Crystal	Space group	Theory	Bulk modulus [GPa]
V3Si2O8	Cmce	r²SCAN	188
BiPt2Te3	P-3m1	r²SCAN	53